Computed values

## a Ga dangling bond (backed by two As and one O) with added SH near the interface of Al2O3 on cation-terminated In0.5Ga0.5As(001), 0.3 Å into the In0.5Ga0.5As from interface 2, the lower cation-terminated (001) face of In0.5Ga0.5As against Al2O3
HISS results
remark: one site in one model; its depth differs with its charge; the site was built around H, so may be tight; a lower structure may be missing; the passivant also bonds to other atoms; not checked against measurements
binding energy (positive if bound) relative to a free SH radical, charge -1 before and after: 2.84 eV